Computed values

Formula, Symmetry, Case, Theory, Remark, Result
ZrPd4Al3, R-3m, -, HSEsol, -, density of states within about 0.2 eV of the Fermi level 0.475 states/eV per atom
Hf2GaN, P63/mmc, "neutral O interstitial, 32-atom cell", DFT (r2SCAN), -, largest shift of a host atom 0.389 Å
NdTlSe2, R-3m, -, DFT (PBEsol), not the ground state, density of states within about 0.2 eV of the Fermi level 1.424 states/eV per atom; mean Fermi velocity 0.744 10⁵ m/s; spin polarisation near the Fermi level 98.92 %; largest spin moment on one atom 2.946 μB
Ba3TaN3, Cmcm, -, SG4, -, mean electron mass 0.36 m_e